{"formula": "monoclinic Tb4N2Se3", "sg": "C2/m, #12", "case": "for T = 300 K", "xc": "r2SCAN", "size of cubic forces relative to harmonic forces in per cent for classical thermal motion": 15, "four-phonon scattering as a percentage of all scattering of heat-carrying phonons": 12, "coherences' conductivity κC as a percentage of total lattice thermal conductivity": 2}
{"formula": "ScP3O9", "sg": "Cc", "case": "electrons", "xc": "HSE06 with spin–orbit coupling", "remark": "The electrons are so heavy that they may hop rather than move in bands, which the calculation assumes", "Seebeck coefficient α for a doping density of 1e+18/cm³ at 300 K [uV/K]": -688, "Seebeck coefficient α for a doping density of 1e+19/cm³ at 300 K [uV/K]": -490, "Seebeck coefficient α for a doping density of 1e+20/cm³ at 300 K [uV/K]": -293, "Seebeck coefficient α for a doping density of 1e+21/cm³ at 300 K [uV/K]": -109}